DFT results

reduced-density amorphous InGaZnO4 (ρ = 5.24 g cm⁻³), Zn atom (neighbours O at 1.88, 1.92, 1.96 and 2.37 Å; nearest metal Ga at 2.90 Å), pristine, quenched model 7 by LAK ΔSCF on r²SCAN geometries (remark: not checked against measurements; a learned potential made the glass) → core-level Zn 2p binding-energy shift (relative to its element's mean in the defect-free film) 0.67 eV